{"compound": "cubic Ba6HfO8", "space_group": "Fm-3m, no. 225", "system": "pressure: 1 GPa", "method": "r²SCAN", "theoretical band gap Eg [eV]": 2.84}
{"compound": "orthorhombic LaNdRh4Pt6", "space_group": "Immm, no. 71", "method": "GGA-PBEsol", "theoretical band gap Eg [eV]": 0.00}